Simulation summary

silicon carbide (SiC) [P6_3mc, hexagonal], slip by 1/3[1-100] on the (0001) plane, 6H polytype, glide set by LDA on r2SCAN geometries (remark: not checked against measurements) -> unstable stacking fault energy γ_usf with relaxation only normal to the slip plane 3066 mJ/m², γ-surface energy at the full slip vector, atoms relaxed only perpendicular to the slip plane 3.0 mJ/m²